Calculated properties

1. ZrTiTa$_2$Mo$_6$ in No. 38: r²SCAN volumetric mass density 10.74 g/cm^3, mean nearest-neighbour distance 2.717 Å, cell length a 3.201 Å, b 4.637 Å, unit cell dimension c 22.44 Å, mean interatomic distance between titanium and its 8 nearest neighbouring atoms 2.809 Å
2. VPd$_2$Au in No. 123, uniaxially strained by +1.5% along [100], zero transverse strain: DFT-LDA calculated band gap 0.00 eV